Simulation summary

formula; case; method; remark; ground-state IAO charge of B [e]
HfO₂-on-SiO₂ dielectric stack on the (001) surface of silicon; "added B atom (bonded to 1 O at 1.36 Å and 2 Si at 2.05 Å; 1.0 Å into the Si from the Si/SiO2 interface at the channel's upper face) at a Si dangling bond (backed by two Si and one O) with B in place of the Si (charge 0; 1.0 Å into the Si from the Si/SiO2 interface at the channel's upper face) in a stack"; DFT-HSE06; one small model of the interface; 0.03